Simulation summary

1. ordered Ge0.5Si0.5SSe in C2, No. 5: PET-OMAD-S (machine-learned potential) volume 24.4 Å³/atom
2. CsAuZnSe2 in Cmme: DFT (PBEsol) volume 28.0 Å³/atom